DFT results

a-InGaZnO₄ model prepared by cooling at 270 K/ps, O atom (bonded to 1 In, 1 Ga and 2 Zn; 3.48 Å from the defect) at interstitial H (charge +1; as a hydroxyl; nearest metals Zn at 2.3 Å, In at 2.5 Å, Zn at 2.8 Å, In at 2.9 Å and Zn at 3.1 Å) by HSE06 on r2SCAN geometries (remark: such values missed their lab check; a learned potential made the glass) → ¹⁷O C_Q -2.26 MHz